According to r2SCAN+rVV10, a Cl atom (in Cl4Hf; bonded to Hf, and to Zn of the surface) of reacted HfCl4 (turned into Cl4H2HfS (with H2S from the slab, on S and Zn)) on zinc-blende ZnS(110) with one H2S per top-layer Zn, one third dissociated to SH + H (surface coverage 0.82 nm⁻²) (remark: the surface is metastable, as it has a lower form; other products may be lower) has a d(Cl–Hf) of 2.54 angstrom, a length of the Cl-Zn bond to the substrate of 2.44 angstrom and a vertical distance above the highest heavy atom of the adsorbate-free surface of -0.2 angstrom.